Crystal & Case & Functional & Remark & Result \\
\hline
*MoF$_6$ + *SiCl$_3$ → *MoF$_5$ + *SiCl$_3$F on Si-terminated Mo$_3$Si(110) & - & optB88-vdW//rev-vdW-DF2 & this method puts whole depositions too far uphill & reaction energy (each species adsorbed separately) -0.30 eV \\
Al(CH$_3$)$_3$I* → Al(CH$_3$)$_3$* + I* on the Al-terminated Al$_3$Ta(110) surface & - & optB88-vdW//rev-vdW-DF2 & this method puts whole depositions too far uphill & reaction energy (each species adsorbed separately) -0.36 eV \\
*SiFCH$_3$ → *CH$_3$ + *SiF on the Si-terminated (112) facet of tetragonal-phase WSi$_2$ & - & optB88-vdW//rev-vdW-DF2 & not checked against measurements; the surface itself rearranges & reaction energy (each species adsorbed separately) 0.02 eV \\
the reaction SiBrCl* → SiBr* + Cl* on Si-terminated hexagonal MoSi2(10-11) & - & optB88-vdW//rev-vdW-DF2 & not checked against measurements & reaction energy (each species adsorbed separately) -0.37 eV \\
decomposition of surface-bound CHNH$_2$ to surface-bound NH$_2$ and CH on silicon-terminated CoSi$_2$(111) & - & r²SCAN+rVV10//rev-vdW-DF2 & not checked against measurements & reaction energy (each species adsorbed separately) -0.42 eV \\
reaction Ru(cymene)(tmm)* → Ru(CH2C(CH)CH2)(cymene)* + H* on Ru(0001) & cymene: p-cymene, tmm: trimethylenemethane & RPBE//rev-vdW-DF2 & this method puts whole depositions too far uphill & reaction energy (each species adsorbed separately) -2.88 eV \\
AlN(0001) with 0.75 ML NH$_2$ + 0.25 ML NH$_3$ on the surface Al atoms & reaction N-H* + Ru(acac)2(CO)2 → N-Ru(acac)(CO)2* + Hacac (Ru(acac)2(CO)2 = bis(acetylacetonato)dicarbonylruthenium), 1.00 nm² surface unit cell & rev-vdW-DF2//r²SCAN+rVV10 & not checked against measurements; the polar slab has an unscreened field & reaction energy (from the separated reactants to the adsorbed products) 0.61 eV; reaction energy (from the separated reactants to the separated products) 1.05 eV; reaction energy (from the separated reactants to the separated products, with the surface annealed) -0.15 eV; desorption energy of the gaseous product 0.44 eV \\
*SiH$_3$N(CH$_3$)$_2$ → *SiH$_2$N(CH$_3$)$_2$ + *H over Mo(111) & - & r²SCAN+rVV10//rev-vdW-DF2 & not checked against measurements & reaction energy (each species adsorbed separately) -1.81 eV \\
a-InGaZnO$_4$ (6.9 OH/nm²) & reaction O-H* + Hf(NMe2)4 → O-Hf(NMe2)3* + HNMe2 (Hf(NMe2)4 = tetrakis(dimethylamido)hafnium), 1.16 nm² surface unit cell & optB88-vdW//r²SCAN+rVV10 & not checked against measurements; one patch of a glass that a learned potential made; the slab has a lower form & reaction energy (from the separated reactants to the adsorbed products) -2.95 eV; reaction energy (from the separated reactants to the separated products) -1.98 eV; reaction energy (from the separated reactants to the separated products, with the surface annealed) -2.06 eV; desorption energy of the gaseous product 0.97 eV \\
the reaction Hf(NH2)Cl3* → Hf(NH2)Cl2* + Cl* on Hf/N-terminated HfN(100) & - & optB88-vdW//rev-vdW-DF2 & this method puts whole depositions too far uphill; the program warned about an electronic state & reaction energy (each species adsorbed separately) 0.79 eV \\
decomposition COOH* → CO$_2$* + H* over Si-terminated IrSi(011), indexed with b < a < c & - & r²SCAN+rVV10//rev-vdW-DF2 & not checked against measurements & reaction energy (each species adsorbed separately) -0.17 eV \\
the reaction SiHCH2CHCH2* → CH2CHCH2* + SiH* on Si-terminated NiSi2(111) & - & r²SCAN+rVV10//rev-vdW-DF2 & not checked against measurements & reaction energy (each species adsorbed separately) 0.47 eV \\